Computed values

Within r2SCAN+rVV10, cation-codoped polar orthorhombic ZrO<sub>2</sub> containing Al (12.5% of cation sites) and Ta (12.5% of cation sites) (fully relaxed (zero stress), one Zr<sub>24</sub>Al<sub>4</sub>Ta<sub>4</sub>O<sub>64</sub> SQS realization, single ferroelectric domain, Voigt axes 1 ∥ long lattice vector and 3 ∥ P counted from fluorite) is found to have a clamped-ion piezoelectric constant e33 of 0.53 C/m², an e33 (internal-strain contribution) of -2.37 C/m² and a clamped-ion elastic stiffness constant c33 of 446 GPa. Within r2SCAN+rVV10, polar Pca2₁ HfO<sub>2</sub> with cation-site V and anion-site N fractions of 3.12% and 1.56% respectively (fully relaxed (zero stress), one Hf<sub>31</sub>VO<sub>63</sub>N SQS realization, single ferroelectric domain, Voigt axes 1 ∥ long lattice vector and 3 ∥ P counted from fluorite) is found to have a clamped-ion piezoelectric constant e33 of 0.64 C/m², an e33 (internal-strain contribution) of -2.29 C/m² and a clamped-ion elastic stiffness constant c33 of 455 GPa. Within r2SCAN+rVV10, wurtzite AlN with Li on 16.7% of the cation sites and P on 16.7% of the cation sites (stress-free, one quasi-random Al32Li8P8N48 cell, single domain) is found to have a clamped-ion piezoelectric constant e33 of -0.39 C/m², an e33 (internal-strain contribution) of 2.08 C/m² and a clamped-ion elastic stiffness constant c33 of 472 GPa. Within r2SCAN+rVV10, (Zn, Ti)-codoped w-AlN with Zn on 8.33% and Ti on 8.33% of cation sites ((0001) film, ε<sub>xx</sub> = ε<sub>yy</sub> = -2%, single SQS cell (Al<sub>40</sub>Zn<sub>4</sub>Ti<sub>4</sub>N<sub>48</sub>), single ferroelectric domain) is found to have a clamped-ion piezoelectric constant e33 of -0.67 C/m², an e33 (internal-strain contribution) of 1.96 C/m² and a clamped-ion elastic stiffness constant c33 of 487 GPa. Within r2SCAN+rVV10, (Li, In)-codoped w-ZnO with Li on 16.7% and In on 16.7% of cation sites (0 GPa, Zn<sub>32</sub>Li<sub>8</sub>In<sub>8</sub>O<sub>48</sub> quasirandom supercell, single configuration, one polar domain) is found to have a clamped-ion piezoelectric constant e33 of -0.47 C/m², an e33 (internal-strain contribution) of 2.69 C/m² and a clamped-ion elastic stiffness constant c33 of 279 GPa. polar orthorhombic (Pca21) ZrO2 with Ti on 6.25% of the cation sites ((001) film at +2% biaxial strain, one quasi-random Zr30Ti2O64 cell, single domain, axis 1 the long one and 3 along the polarization as counted from fluorite) was studied in r2SCAN+rVV10, where its clamped-ion piezoelectric constant e33 equals 0.60 C/m², its e33 (internal-strain contribution) equals -2.88 C/m² and its clamped-ion elastic stiffness constant c33 equals 410 GPa. columnar-ordered Mg-substituted wurtzite ZnO (Mg on 50% of cation sites, filled columns parallel to the c axis) (Zn<sub>24</sub>Mg<sub>24</sub>O<sub>48</sub> periodic cell, no epitaxial constraint, relaxed lattice, free of domain walls) was studied in r2SCAN+rVV10, where its clamped-ion piezoelectric constant e33 equals -0.39 C/m², its e33 (internal-strain contribution) equals 1.90 C/m² and its clamped-ion elastic stiffness constant c33 equals 283 GPa. Within r2SCAN+rVV10, vacancy-compensated Sr-doped Pca2₁ HfO<sub>2</sub>, Sr on 3.12% of cation sites and vacancies on 1.56% of O sites ((111) film with ε<sub>xx</sub> = ε<sub>yy</sub> = +3% in the film plane, one quasirandom Hf<sub>31</sub>SrO<sub>63</sub> supercell, monodomain, index 1 for the long axis, index 3 for the polarization direction relative to fluorite) (remark: functionals disagree widely) is found to have a clamped-ion piezoelectric constant e33 of 0.55 C/m² and an e33 (internal-strain contribution) of -2.31 C/m².